Calculated properties

Within r2SCAN+rVV10, bis(hexafluoroacetylacetonato)copper adsorbed on a full inhibitor layer of aniline (bound by aniline → C6H6N* + ½ H2; 5.4 per nm²), less one molecule per cell, on bare (111) face of copper (A = 1.48 nm² per cell) (remark: crowded by its periodic images) is found to have a shortest Cu–H distance between the molecule and an inhibitor (Cu in the molecule, H in the inhibitor) of 2.43 Å, a height of the precursor's Cu relative to the undisturbed layer's topmost non-H atom of 3.2 Å and a Bader charge of the adsorbate of -0.24 e.